Calculated properties

| compound | case | method | d(Si–Si) at the TS (bond formed) [Å] | R(I-Si) in the transition-state geometry, new bond [Å] | transition-state interatomic distance of the Si–I bond broken in the reaction [Å] | lower bound on ν_imag at the transition state [cm-1] |
|---|---|---|---|---|---|---|
| clean Si(001)-2×1 | reaction SiH2I2(g) → SiH2I* + I* (dissociative adsorption; the two halves go to neighbouring atoms of two dimers in one row) at whichever two nearby dimer atoms give the lowest path (bare Si and bare Si), 2.36 nm² cell | r2SCAN+rVV10 | 3.11 | 2.73 | 2.59 | 103 |